Calculated properties

clean W(110) surface, surface W atom (bonded to 10 W, and to F of the adsorbate; 0.1 Å above the adsorbate-free surface's top heavy atom; one of 3 alike) beside intact adsorbed WF6, adsorbate coverage of 0.88 per nm²
functional: r2SCAN on r2SCAN+rVV10 geometries
remark: at best metastable, as a reacted form is lower
ground-state partial charge on W from Bader analysis: 0.29 e
W Bader charge (core-hole state, incl. hole charge): -0.28 e
peak-to-peak variation of the initial-state tungsten 4f7/2 shift among like atoms: 0.11 eV

2H-tungsten(IV) selenide, O–Nb defect pair (O_Se–Nb_W), 2H polytype, at the measured lattice, charge -1, atom: W with 1 O at 2.06 Å and 5 Se at 2.52 to 2.54 Å, 2.1 Å from the defect
functional: r2SCAN meta-GGA
ground-state q_Bader(W): 1.27 e
Bader charge difference Δq of W (defective minus pristine crystal): 0.17 e